When Ra2Sc2O5 in Pbam is calculated with r²SCAN, the zz component of the Ra electric-field-gradient tensor in its principal axis system is -19.3 ×10²¹ V/m², the electric field gradient asymmetry η at the radium nucleus is 0.85, the zz component of the Sc electric-field-gradient tensor in its principal axis system is 4.59 ×10²¹ V/m², the electric field gradient asymmetry η at the scandium nucleus is 0.14, the magnitude of e²qQ/h at the Sc site is 24.4 MHz and the position of the highest-frequency peak in the scandium NQR spectrum is 5.22 MHz.

When LiAlI4O12 in No. 2 is calculated with r2SCAN+rVV10, the zz component of the Li electric-field-gradient tensor in its principal axis system is 0.106 ×10²¹ V/m², the electric field gradient asymmetry η at the lithium nucleus is 0.92, the magnitude of e²qQ/h at the Li site is 0.103 MHz, the position of the highest-frequency peak in the lithium NQR spectrum is 0.058 MHz, the zz component of the Al electric-field-gradient tensor in its principal axis system is -0.95 ×10²¹ V/m² and the electric field gradient asymmetry η at the aluminum nucleus is 0.67.

We ran r²SCAN on Rb3Pb4F12 in Im-3 and found that its zz component of the F electric-field-gradient tensor in its principal axis system is 7.33 ×10²¹ V/m² and its electric field gradient asymmetry η at the fluorine nucleus is 0.04.

When Cu2Pt4La3 in No. 12 is calculated with r²SCAN, the zz component of the Cu electric-field-gradient tensor in its principal axis system is 7.42 ×10²¹ V/m², the electric field gradient asymmetry η at the copper nucleus is 0.05, the magnitude of e²qQ/h at the Cu site is 39.5 MHz and the position of the highest-frequency peak in the copper NQR spectrum is 19.7 MHz.